Calculated properties

Task: estimate the HSE06 on r²SCAN geometries result for an O atom (bonded to 2 In, 1 Ga and 1 Zn; 3.39 Å from the defect) at interstitial H (charge -1; as a hydroxyl; nearest metals Zn at 2.6 Å, Ga at 2.7 Å, In at 2.7 Å, Zn at 2.8 Å and Ga at 2.8 Å) in amorphous InGaZnO4 (remark: such values missed their lab check; a learned potential made the glass; metals trap two of the electrons, and in HSE06 such forms are almost never as stable as charge +1).
Answer: quadrupole coupling C_Q of ¹⁷O -2.89 MHz

Task: estimate the r²SCAN ΔSCF on r²SCAN+rVV10 geometries result for a C atom (bonded to 3 H and C) of intact adsorbed RuCpEt(CO)2 on (0001) face of ruthenium with 25% of its hcp hollows filled by oxygen in a 2×2 superstructure (coverage 0.99 per nm²) (remark: not checked against measurements; at best metastable, as a reacted form is lower).
Answer: initial-state part of the C 1s shift (relative to C bonded to 3 H and C in gaseous RuCpEt(CO)2, after adding the adsorbate-free surface's work function) 1.13 eV

Task: estimate the CCSD(T)//ωB97X-D3(BJ) result for the reaction ScCl3(CO)(g) + e⁻ → ScCl2(CO)⁻(g) + Cl(g) (remark: not checked against measurements; a ground state's spin is unsure).
Answer: thermochemical threshold energy at 0 K 3.71 eV

Q: What does DFT (LDA) give for Ca-substituted polar orthorhombic HfO2 with Ca on 3.12% of cation sites and 1.56% of the O sites vacant to compensate it ((001) film at -1% biaxial strain, one quasi-random Hf31CaO63 cell, uniform polarization reversal through the tetragonal structure) (remark: not checked against measurements)?
A: The switching barrier is 60.9 meV per formula unit, the energy of the reversed state relative to the start, with the dopants left in place is 18.1 meV per formula unit and the spontaneous polarization (half the charge switched along c) is 54.6 μC/cm².

Q: What does r²SCAN ΔSCF on r²SCAN+rVV10 geometries give for a surface N atom (bonded to 2 H and Si, and to Hf of the adsorbate; donating 2 H bonds to N; level with the adsorbate-free surface's top heavy atom) beside intact adsorbed HfI4 on β-Si3N4(0001) with 6.0 NH2 and 6.0 NH per nm² (coverage 0.67 per nm²) (remark: its lab check passed, but had no case like this)?
A: The core-level N 1s binding energy (from the vacuum level of the adsorbate-free surface, calibrated to one measured line) is 402.93 eV, the core-level N 1s binding-energy shift (relative to the substrate's own line) is 2.51 eV, the initial-state part of the N 1s shift (relative to the substrate's own line) is 2.22 eV and the final-state (screening) part of the N 1s shift (relative to the substrate's own line) is 0.29 eV.

Q: What does r²SCAN-D4//ωB97X-D3(BJ) give for the gas-phase dissociative ionization e⁻ + BMe(OH) → BMe⁺ + OH + 2 e⁻ (remark: not checked against measurements)?
A: The thermochemical threshold energy at 0 K is 13.83 eV.

Q: What does HSE06 on r²SCAN geometries give for an O atom (of a hydroxyl; neighbours In at 2.15 Å (which has 5 O), In at 2.22 Å (5 O), In at 2.44 Å (6 O); H at 0.967 Å; 0.97 Å from the defect) at interstitial H (charge -1; as a hydroxyl; nearest metals In at 2.5 Å, In at 2.5 Å, In at 2.6 Å, In at 2.8 Å and In at 2.8 Å) in amorphous In2O3 (remark: such values missed their lab check; a learned potential made the glass; it may ionize in a larger cell; metals trap two of the electrons, and in HSE06 such forms are almost never as stable as charge +1; includes a lasting rearrangement of the glass)?
A: The quadrupole coupling C_Q of ¹⁷O is -6.31 MHz and the field-gradient asymmetry η is 0.24.

Q: What does r²SCAN+rVV10//rev-vdW-DF2 give for Ti(CH3)2Cp2 adsorbed on Al-terminated Al3Ti(110) (remark: the same calculation in rev-vdW-DF2 missed its lab check on binding energies; some starts fell apart, so it may be short-lived)?
A: The harmonic free energy of adsorption at 10 Pa (200 °C) is 0.66 eV, the harmonic free energy of adsorption at 10 Pa (300 °C) is 0.92 eV and the harmonic free energy of adsorption at 10 Pa (400 °C) is 1.19 eV.

Q: What does r²SCAN+rVV10//rev-vdW-DF2 give for SiH3SiH2 adspecies on the Si termination of tetragonal MoSi2(112) (remark: the same calculation in rev-vdW-DF2 missed its lab check)?
A: The formation energy (against SiH4(g) and H2(g)) is -0.96 eV.

Task: estimate the PBE0-D3(BJ) result for the gas-phase reaction BH2(NHtBu) → BH2(NH2) + Me2C=CH2.
Answer: magnitude of the transition state's imaginary frequency 1818 cm-1, C-H distance in the transition state (breaking bond) 1.280 Å, N-C distance in the transition state (breaking bond) 2.279 Å and N-H distance in the transition state (forming bond) 1.517 Å

Task: estimate the DFT (r2SCAN) result for an In atom (with a share of the trapped electrons; neighbours O at 2.09, 2.16, 2.26 and 2.30 Å; nearest metal Ga at 2.59 Å; 3.62 Å from the defect) at an O vacancy holding one H (charge -1; as H on metal; the missing O was bonded to 2 Ga and 1 Zn; nearest metals Zn at 1.7 Å, Ga at 1.8 Å, Ga at 2.6 Å, Zn at 2.9 Å and In at 3.2 Å) in a-InGaZnO (In:Ga:Zn = 2:1:2) (remark: not checked against measurements; a learned potential made the glass; it may ionize in a larger cell; metals trap two of the electrons, and in HSE06 such forms are almost never as stable as charge +1; includes a lasting rearrangement of the glass; without the cell's charged background, about 0.2 eV higher per unit of positive charge; with the core hole its sign may differ).
Answer: initial-state In 1s binding-energy shift (relative to its element's mean in the defect-free film) 0.17 eV and initial-state In 1s binding-energy shift (relative to the same atom without the defect) -0.16 eV

Task: estimate the ωB97M-V//ωB97X-D3(BJ) result for the gas-phase ion-pair formation e⁻ + TeHPh → TeH⁻ + Ph⁺ + e⁻ (remark: not checked against measurements).
Answer: thermochemical threshold energy at 0 K 8.75 eV

Task: estimate the r²SCAN on r²SCAN+rVV10 geometries result for one Kr atom in phosphosilicate glass (P/Si molar ratio 0.125, simulated as Si32P4O74) (at one cell's lowest site, centred 3.08 Å from the nearest atom of the undisturbed glass, closest contact Kr to O 3.18 Å) (remark: not checked against measurements; the glass is a bond-switching model).
Answer: solution energy (from the free gas, negative if bound) 0.01 eV

Task: estimate the r²SCAN+rVV10 result for one Zn adatom on free-standing graphene with a H-saturated four-atom hole (one C and its three neighbours removed), one H per each of 6 edge atoms (remark: not checked against measurements).
Answer: barrier to pass through the sheet from where it lands 1.48 eV

Q: What does DFT (r2SCAN) give for a Ga atom (bonded to 4 O; 3.99 Å from the defect) at interstitial H (charge -1; as H on metal; nearest metals Zn at 1.6 Å, Zn at 1.7 Å, Zn at 2.9 Å, Ga at 3.2 Å and In at 3.5 Å) in amorphous In-Ga-Zn oxide (In:Ga:Zn = 1:1:4) (remark: such values missed their lab check; a learned potential made the glass; usually not the lowest form at this charge; includes a lasting rearrangement of the glass)?
A: The quadrupole coupling C_Q of ⁷¹Ga is -17.8 MHz and the field-gradient asymmetry η is 0.87.

Task: estimate the scalar-relativistic r²SCAN result for an isolated pair of neutral Al and As atoms (lowest electronic state found).
Answer: energy of the next electron configuration found above the lowest (0.3 Å apart) 0.09 eV, energy of the next electron configuration found above the lowest (0.35 Å apart) 0.25 eV, energy of the next electron configuration found above the lowest (0.4 Å apart) 0.59 eV, energy of the next electron configuration found above the lowest (1.8 Å apart) 0.32 eV, energy of the next electron configuration found above the lowest (2 Å apart) 0.36 eV and energy of the next electron configuration found above the lowest (2.2 Å apart) 0.58 eV

Task: estimate the HSE06 on r²SCAN+rVV10 geometries result for an unsupported (110) nanosheet comprising 4 cationic layers of t-HfO2 (P42/nmc) (indexed on a 3.6 × 3.6 × 5.2 Å cell, in-plane lattice relaxed, with areas as cut, bare, held to its symmetry) (remark: not checked against measurements; keeps its phase only while its symmetry is held).
Answer: surface energy (mean of both faces) 2.02 J/m2, energy relative to the bulk monoclinic (P21/c) phase 974.2 meV per cation and magnitude of the difference between its faces' vacuum levels 0.00 eV

Q: What does PBE0-D3(BJ)/SMD//B3LYP-D4 give for the aqueous cleavage of the Si-O bond of Si(OSiH3)2(OH)-OSiH3 (a cluster model of SiO2) by water (3 further explicit waters, in pure water, associative path) (remark: this method missed its lab check; in ωB97M-V/SMD it lies below a neighboring minimum, so is no barrier from that side)?
A: The Gibbs energy of the second transition state relative to the separated reactants (H transfer, 25 °C) is 74.3 kJ/mol and the Gibbs energy of the third transition state relative to the separated reactants (H transfer, 25 °C) is 70.1 kJ/mol.

Q: What does rev-vdW-DF2//r²SCAN+rVV10 give for H2 adsorbed on a full inhibitor layer of 1,2,4-triazole (bound by triazole + OH* → C2H2N3* + H2O; 2.7 per nm²) on amorphous Al2O3 with 7.2×10¹⁴ OH/cm² (1.11 nm² cell) (remark: r2SCAN+rVV10 missed its lab check on layers' densities and losses; one patch of a glass that a learned potential made; the slab has a lower form)?
A: The molecular adsorption energy (negative if bound) is -0.04 eV.

Q: What does RPBE ΔSCF on r²SCAN+rVV10 geometries give for a surface Ti atom (bonded to 6 Si, and to 5 C of the adsorbate; 0.5 Å above the adsorbate-free surface's top heavy atom) beside intact adsorbed Pt(MeCp)Me3 on clean C54-TiSi2(001) slab (coverage 0.64 per nm²) (remark: its lab check passed, but had no case like this; the thin slab distorts; the surface is metastable, as it has a lower form; partly dissociated, with a bond stretched by over 18%; its calibration, in a metal, may not carry over; at best metastable, as a reacted form is lower)?
A: The core-level Ti 2p3/2 binding energy (from the Fermi level, calibrated to one measured line) is 454.25 eV.

Q: What does r²SCAN+rVV10 give for an isolated Ru adatom on 2 ML of pseudomorphic Nb on Mo(110) (remark: not checked against measurements; the added element's arrangement is assumed)?
A: The hopping diffusion barrier in the easiest direction is 0.407 eV.

Q: What does r²SCAN-D4//ωB97X-D3(BJ) give for the gas-phase bond fission of SiH2Br2 yielding SiH2Br + Br (remark: not checked against measurements)?
A: The bond dissociation energy at 0 K is 3.85 eV.

Q: What does ωB97M-V//r²SCAN+rVV10 give for NiCp2 adsorbed on Si(100)-(2×1), with one H on each dimer atom (coverage 0.85 per nm², reacted: 2 of its C on 1 Si, inserted into a surface bond, and in the adsorbate 2 Ni-C bonds opened, and in the surface 1 Si-Si bond opened) (remark: not checked against measurements; other products may be lower)?
A: The reactive adsorption energy from the gas (negative if exothermic) is -0.46 eV.

Task: estimate the r²SCAN ΔSCF on r²SCAN+rVV10 geometries result for a surface Cu atom (bonded to 9 Cu, and to Si of the adsorbate; level with the adsorbate-free surface's top heavy atom; Cu-Cu 2.49 to 2.59 Å, Cu-adsorbate Si 2.36 Å; one of 2 alike) beside reacted Si2H6 (split into 2 × SiH3 (on Cu)) on adsorbate-free Cu (111) facet (coverage 1.14 per nm²) (remark: its lab check passed, but had no case like this; other products may be lower).
Answer: core-level Cu 2p3/2 binding energy (from the Fermi level, calibrated to one measured line) 932.98 eV, core-level Cu 2p3/2 binding-energy shift (relative to the substrate's own line) 0.17 eV, initial-state part of the Cu 2p3/2 shift (relative to the substrate's own line) 0.24 eV and final-state (screening) part of the Cu 2p3/2 shift (relative to the substrate's own line) -0.07 eV

Q: What does r²SCAN+rVV10 give for (001)-oriented polar orthorhombic ZrO2 (space group Pca2_1) between short-circuited (110)-oriented molybdenum electrodes (4 cation planes thick, bcc Mo strained to fit the film, abrupt single-domain model, polarization counted from cubic fluorite, polarity named as it started, at the interface that the polarization points toward) (remark: not checked against measurements; the film didn't stay uniform, so its phase and any polarization are only the starting ones; the film reconstructed here)?
A: The areal density of contacts from the film's O to the electrode's Mo is 11.3 per nm², the shortest length of contacts from the film's O to the electrode's Mo is 2.11 Å, the mean length of contacts from the film's O to the electrode's Mo is 2.18 Å, the areal density of contacts from the film's Zr to the electrode's Mo is 26.3 per nm², the shortest length of contacts from the film's Zr to the electrode's Mo is 2.78 Å and the mean length of contacts from the film's Zr to the electrode's Mo is 3.23 Å.

Q: What does DFT (r2SCAN) give for a N_i center in Ni3Si (trinickel silicide) [Pm-3m, No. 221] (under 1 bar of N2, if no compound forms) (remark: not checked against measurements)?
A: The log10 of the solubility in N atoms per host atom (100 °C) is -32.3, the log10 of the solubility in N atoms per host atom (400 °C) is -20.3 and the log10 of the solubility in N atoms per host atom (800 °C) is -14.7.

Task: estimate the HSE06 (relaxed in HSE06) result for V_O defect in amorphous In-Ga-Zn oxide, In/Ga/Zn = 2/1/1 (mean over samples) (remark: a learned potential made the glass; not checked against measurements; the RPA puts such levels lower in energy).
Answer: transition level below conduction band (+2/0, between each charge's most stable site) -0.23 eV

Q: What does r²SCAN + T-matrix give for W on C's site in C [Fd-3m] (neutral, 2 unpaired electrons) (remark: not checked against measurements; leaves out scattering by the defect's spin or reorientation)?
A: The resonant phonon-scattering frequency is 4.4 THz.

Task: estimate the DFT (r2SCAN) result for the P_Si–V_Si complex in fluorite-type cobalt disilicide (in the lowest form on its migration path) (remark: not checked against measurements).
Answer: relaxation volume -6.3 Å³

Q: What does scalar-relativistic r²SCAN give for the isolated neutral P–Kr diatomic system (lowest electronic state found, positive if the Kr end is positive)?
A: The dipole moment (0.5 Å apart) is 0.26 D, the dipole moment (0.6 Å apart) is 2.83 D, the dipole moment (0.7 Å apart) is 3.16 D, the dipole moment (0.8 Å apart) is 3.43 D, the dipole moment (0.9 Å apart) is 3.20 D and the dipole moment (1 Å apart) is 3.08 D.

Q: What does ωB97X-D3(BJ) give for gaseous In(PH3) (name: (phosphine)indium)?
A: The zero-point energy is 0.690 eV, the lowest harmonic wavenumber is 133 cm-1 and the highest harmonic wavenumber is 2483 cm-1.

Q: What does DD-PBE0 on HSE06 geometries give for a C_i center in GaAs (gallium arsenide) (charge 0, spin 1, about Cs symmetry, nucleus: Ga with 1 C at 1.97 Å and 3 As at 2.43 to 2.54 Å, 1.97 Å from the atom with the most spin, the higher in isotropic coupling's size of 2 such)?
A: The net spin on the atom (in its Voronoi cell) is 0.027 electrons.